First-principles data

[DFT-LDA] polar orthorhombic (Pca21) ZrO2 with Mg on 3.12% of the cation sites and compensating vacancies on 1.56% of the O sites, (001) film at -1% biaxial strain, one quasi-random Zr31MgO63 cell, single domain, axis 1 the long one and 3 along the polarization as counted from fluorite (remark: not checked against measurements): piezoelectric constant d33,f of a clamped film (along its normal) = -3.30 pm/V
[scalar-relativistic r2SCAN] Ag + Tl system (two neutral atoms in free space), spin-polarized (unrestricted), lowest state found: net number of unpaired spins (0.9 Å apart) = 2, net number of unpaired spins (1 Å apart) = 2, net number of unpaired spins (1.1 Å apart) = 2, net number of unpaired spins (1.2 Å apart) = 2, net number of unpaired spins (1.3 Å apart) = 2, net number of unpaired spins (1.4 Å apart) = 2
[rev-vdW-DF2] CH3CH2CHC adsorbed on Pt(111): shortest bond from adsorbate C to surface Pt = 1.98 Å, longest C-C bond length within the adsorbate = 1.53 Å
[HSE06 ΔSCF on r2SCAN+rVV10 geometries] clean Si(100)-p(2×2) surface with asymmetric dimers, surface Si atom (bonded to 3 Si, and to Ti of the adsorbate; 0.3 Å below the adsorbate-free surface's top heavy atom; one of 2 alike) beside reacted TiI4 (split into I3Ti (on Si) and I (on Si)), adsorbed at a surface density of 0.85 × 10¹⁴ per cm² (remark: its lab check passed, but had no case like this; other products may be lower): core-level Si 2p3/2 binding energy (from the vacuum level of the adsorbate-free surface, calibrated to one measured line) = 104.08 eV, core-level Si 2p3/2 binding-energy shift (relative to the substrate's own line) = -0.22 eV
[LAK with a full core hole on r2SCAN geometries] amorphous-phase InGaZnO₄, O atom (of a hydroxyl; neighbours Zn at 2.03 Å (which has 4 O), In at 2.19 Å (5 O), Zn at 2.42 Å (5 O); H at 0.977 Å; 0.98 Å from the defect) at interstitial H (charge +1; as a hydroxyl; nearest metals Ga at 2.3 Å, Zn at 2.5 Å, Zn at 2.5 Å, In at 2.6 Å and Zn at 2.7 Å) (remark: such values missed their lab check; a learned potential made the glass): shift of the onset of the O K-edge absorption (relative to the same atom without the defect) = 2.37 eV, shift of the centroid of the O K-edge absorption (relative to the same atom without the defect) = 0.79 eV
[GGA-PBEsol] Pbcn HfO₂ with Si on 3.12% of cation sites and uncompensated O vacancies on 1.56% of O sites, fully relaxed, single Hf₃₁SiO₆₃ SQS (remark: not checked against measurements): shortest edge of the pseudocubic cell = 4.897 Å, middle edge of the pseudocubic cell = 5.168 Å, longest edge of the pseudocubic cell = 5.704 Å
[LAK on r2SCAN geometries] amorphous In-Ga mixed oxide with a molar In-to-Ga ratio of 1:1, In atom (neighbours O at 2.12, 2.13, 2.14, 2.15 and 2.31 Å; nearest metal In at 3.43 Å; 4.74 Å from the defect) at an O vacancy (charge +1; the missing O was bonded to 1 In and 2 Ga; nearest metals In at 1.5 Å, Ga at 1.8 Å, Ga at 3.5 Å, Ga at 3.5 Å and In at 3.5 Å) (remark: not checked against measurements; a learned potential made the glass; the isotropic part lacks core polarization; this form is never the stable one in HSE06): isotropic ¹¹⁵In hyperfine coupling = 39.9 MHz, principal ¹¹⁵In hyperfine value (smallest in size) = 37.8 MHz, principal ¹¹⁵In hyperfine value (middle in size) = 38.3 MHz, principal ¹¹⁵In hyperfine value (largest in size) = 43.7 MHz
[CCSD(T)//ωB97X-D3(BJ)] gas-phase DEA reaction NiHF + e⁻ → NiF⁻ + H (remark: not checked against measurements; a ground state's spin is unsure; an electronic state is unsure): thermochemical threshold energy at 0 K = 1.38 eV
[PBEsol on rescaled r2SCAN geometries] an extra O atom in amorphous Ru50Ta50, in one cell, at the most stable site, with nearby atoms Ta 2.04, Ta 2.10, Ta 2.11, Ta 2.13 Å away, without zero-point energy (remark: not checked against measurements; a learned potential made the glass): solution energy at the most stable site (per atom, from triplet O2 gas) = -3.38 eV
[optB88-vdW on rev-vdW-DF2 geometries] bare anatase TiO2(101), ordered monolayer of the alcohol C4H10O (R-OH → RO* + H*, R = butyl, H* on a surface anion) (remark: not checked against measurements; a small difference, which magnifies errors; at one density or more, protons moved, so the layer isn't quite the equation's product): reaction energy per added molecule (on going from 2.58 to 3.45 per nm², negative if favourable) = -1.4 eV, reaction energy per added molecule (on going from 3.45 to 5.17 per nm², negative if favourable) = -1.2 eV
[RPBE//r2SCAN+rVV10] Ir(111) + 3.9 H/nm² (adsorbed on the bare surface), reaction 1/2 H2(g) → H(surface), surface unit cell of 0.76 nm² (remark: r2SCAN+rVV10 missed its lab check): mean reaction energy (from zero up to this coverage) = -0.39 eV, mean reaction energy (from 1.3 per nm² up to this coverage) = -0.41 eV
[rev-vdW-DF2] CHCHCCH₂O/Ru(101̄5): net Bader charge on the adsorbate = -1.12 e, work function change on adsorption (one adsorbate per 1.35 nm²) = -0.29 eV, highest harmonic wavenumber of the adsorbate = 2975 cm-1